- Ir2Zn11 (I-43m, No. 217), substitutional Fe on the Ir site (Fe(Ir)), 1 of 4 replaced: PET-OMat-S (machine-learned potential) substitution energy 1.11 eV